CoNi₂In in P4/mmm
functional: DFT-LDA
net magnetic moment μ: 0.5 μB/atom

MnMo₇ in P4/mmm, (100) biaxial strain, ε = -0.8%
functional: v2-sregTM
net magnetic moment μ: 0.2 μB/atom

Ga8TeSe4S3 in P3m1
functional: PET-OMAD-S+D3(BJ) (machine-learned potential)
Voigt–Reuss–Hill shear modulus: 19.70 GPa
VRH Young's modulus: 50.03 GPa
elastic constant C11: 95.19 GPa
elastic constant C12: 30.00 GPa
elastic constant C13: 17.75 GPa
elastic constant C33: 39.37 GPa

Nb7C2N5 in Immm, +2% biaxial strain in the (010) plane
functional: r2SCAN meta-GGA
density of states N(E) averaged over approximately EF ± 0.4 eV: 0.412 states/eV per atom
total energy per atom referenced to zero strain: 15.62 meV per atom
average in-plane normal stress (+ tensile, − compressive): 11.22 GPa

C10H6S2 in P-1, at 1.5 GPa
functional: rVV10
conduction-band effective mass: 1.30 m0

TiRhPdGa in F-43m, in the unit cell of MnRhPdGa
functional: HSE06 hybrid DFT
calculated energy band gap: 0.0 eV

La5CoSn in P4/mmm, -2.4% biaxial strain in the (001) plane
functional: DFT (PBEsol)
density of states N(E) averaged over approximately EF ± 0.2 eV: 1.183 states/eV per atom
total energy per atom referenced to zero strain: 8.508 meV per atom
average in-plane normal stress (+ tensile, − compressive): -1.976 GPa

VCrNi₁₂In₂ in I4/mmm
functional: DFT (PBEsol)
formation energy from the elements: -0.1 eV per atom

LaFe₂Pb in P6₃/mmc
functional: MACE-MPA-0 (machine-learned potential)
bulk modulus: 55 GPa

KInC₂O₆ in R-3
functional: MACE-MPA-0+D3(BJ) (machine-learned potential)
remark: without LO-TO splitting
highest-frequency Γ mode without LO–TO splitting: 1363 cm-1

CePtSi in P6₃/mmc
functional: SevenNet-0 (machine-learned potential)
Voigt–Reuss–Hill shear modulus: 22.07 GPa
VRH Young's modulus: 62.05 GPa
elastic constant C11: 172.1 GPa
elastic constant C12: 138.1 GPa
elastic constant C13: 84.12 GPa
elastic constant C33: 107.7 GPa

MgHg₂S₂Se in Cmc2₁
functional: PET-OMat-S (machine-learned potential)
wavenumber of the lowest-lying optical phonon at the Brillouin zone centre (negative if imaginary): 27.32 cm-1

Ni₂SiO₄ spinel, at a pressure of 5 GPa
functional: DFT (PBEsol)
net magnetic moment μ: 0.6 μB/atom

L12 VPd₃
functional: r2SCAN meta-GGA
net magnetic moment μ: 0.3 μB/atom

NaZn₂AlSe₄ in Ama2
functional: DFT (PBEsol)
formation energy from the elements: -0.7 eV per atom

In3Ba2SrAsSb2 in Amm2, on the lattice of Na3Ba2SrAsSb2
functional: HSE06 hybrid DFT
calculated energy band gap: 0.0 eV